compound	symmetry	method	Debye temperature derived from elastic moduli [K]
monoclinic KGeH3 (potassium germyl)	P2_1/m, No. 11	SG4	241.2
Nb2PtSi2	Immm	DFT-HSE06	468.5
tetragonal BaCa2Mg	P4/mmm, No. 123	DFT-HSE06	184.2
RbNa4AuP2	R-3m	DFT-PBEsol	196.7
InAl4P4Sb	R3m	DFT (LDA)	403.1
RbY2CsS4	P-6m2	DFT-PBEsol	288.6
orthorhombic LiMgTlO3	Imm2, No. 44	DFT-PBEsol	385.0
monoclinic Cu2HgSnS3Te	Cm, No. 8	PET-MAD-S 1.6 (machine-learned potential)	220.6
monoclinic Hf4NbWAl6	C2/m, No. 12	DFT-PBEsol	336.4
monoclinic Ba2OBrI	C2/m, No. 12	DFT-PBEsol	94.08
TaRhNiCu	I-4m2	DFT-PBEsol	376.3
orthorhombic ordered Ge0.5Si0.5O2	C222_1, No. 20	PET-OMAD-S (machine-learned potential)	398.2